Task: estimate the DFT (r2SCAN) result for CuHf3N3Se2 (R-3m, No. 166).
Answer: shear modulus 71 GPa and Young's modulus 185 GPa

Task: estimate the vdW-DF3-opt2 result for Ba2ZrSe4 (I4/mmm).
Answer: theoretical band gap 0.24 eV

Task: estimate the r2SCAN+rVV10 result for the (0 0 1) facet of CeI2Te2 (C2/m, No. 12).
Answer: ionization potential 5.57 eV

Q: What does r2SCAN+rVV10 give for the (0 0 1) facet of SeZr (I41md, No. 109)?
A: The surface energy is 1.64 J/m2.

Q: What does r2SCAN+rVV10 give for ordered Cs0.5K0.5InF3 (P21/m, No. 11)?
A: The depth of the self-trapped hole's level is 3.17 eV and the hole self-trapping energy is 1.57 eV.

Task: estimate the DFT (r2SCAN) result for C2In2Mo2Sc (P63/mmc, No. 194).
Answer: shear modulus 79 GPa and Young's modulus 202 GPa

When AlO3Sc (perovskite, Pnma) is measured, the shear modulus is 140 GPa (isotropic aggregate).
Task: estimate the DFT (r2SCAN) result for AlO3Sc (Pna21, No. 33).
Answer: shear modulus 85 GPa and Young's modulus 219 GPa

Q: What does DFT (r2SCAN) give for the (100) surface of NaSrScMoO6 (Pc)?
A: The surface energy is 1.20 J/m2.

Task: estimate the DFT (r2SCAN) result for IrGaGe (F-43m).
Answer: magnetic moment 0.00 μB/atom

Task: estimate the DFT (r2SCAN) result for YPaAs3 (P4/nmm).
Answer: density 7.89 g/cm³, energy above competing phases 52 meV/atom, cohesive energy 5.13 eV/atom and states at Fermi level 0.56 per eV per atom

Q: What does DFT (r2SCAN) give for the (1 0 2) facet of ordered Mg0.5Cd0.5As2 (Pc, No. 7)?
A: The surface energy is 0.54 J/m2.

Task: estimate the DFT (r2SCAN) result for Ti4Hg2C3 (P-3m1).
Answer: volume 13.4 Å³/atom

Task: estimate the DFT (r2SCAN) result for the (10-10) facet of BaO3Ti (P63/mmc, No. 194).
Answer: surface energy 0.83 J/m2

Q: What does RPBE give for the (010) surface of LaCoAl2 (Cmcm) (remark: on (010), next to Al and La)?
A: The barrier to splitting adsorbed N2 in RPBE is 0.71 eV, the transition-state energy for splitting N2 in RPBE is -0.05 eV and the energy of N2's fragments side by side in RPBE is -2.12 eV.

Q: What does DFT (r2SCAN) give for the (20-21) facet of CaMn2P2 (P-3m1, No. 164)?
A: The surface energy is 1.04 J/m2.

Task: estimate the DFT (r2SCAN) result for the (1 0 1) facet of BBe2N4P (I-4, No. 82) (remark: may be polar).
Answer: surface energy 3.08 J/m2

Task: estimate the hybrid DFT (HSE06) result for HoOPZn (P4/nmm, No. 129) (remark: 4f levels left out).
Answer: theoretical band gap 1.99 eV

Task: estimate the r2SCAN+rVV10, against HSE06's band edges result for S-site P in GeS2 (I213, No. 199).
Answer: defect's donor level, below the conduction-band bottom 2.50 eV, defect's acceptor level, above the valence-band top 2.18 eV, defect's deepest level, from the nearer band edge 1.56 eV, peak energy of the acceptor's emission 1.81 eV and defect's classical barrier to capture 2.21 eV

Task: estimate the r2SCAN+rVV10 result for Br6MgRb4 (R-3c, No. 167).
Answer: shear modulus 10 GPa and Young's modulus 25 GPa

Task: estimate the DFT (r2SCAN) result for C4Nb3Sc (Cmmm, No. 65).
Answer: formation energy -0.73 eV/atom

Q: What does DFT (r2SCAN) give for H16Ru3Sr5 (Imm2, No. 44)?
A: The theoretical band gap is 1.14 eV.

Task: estimate the hybrid DFT (HSE06) result for orthorhombic Al2O12W3.
Answer: theoretical least direct gap 6.18 eV and theoretical band gap with spin-orbit coupling 6.09 eV

Q: What does r2SCAN+rVV10 give for CsNd8Co8Si8 (Cmmm) (remark: 4f moments left out)?
A: The magnetic moment is 0.00 μB/atom.

Task: estimate the OFR2 result for FeTc2 (I4/mmm, No. 139) (remark: the magnetic order is undecided).
Answer: magnetic moment 1.04 μB/atom